Computed values

formula & system & functional & remark & E$_{seg}$ at the most stable site (reference: most stable site in bulk Mo, negative = bound) [eV] \\
\hline
bcc-Mo Σ17(530)[001] STGB (solute: Ru) & segregant areal density 1.15 nm^-2 & RPBE & the same calculation in r2SCAN missed its lab check & -1.02 \\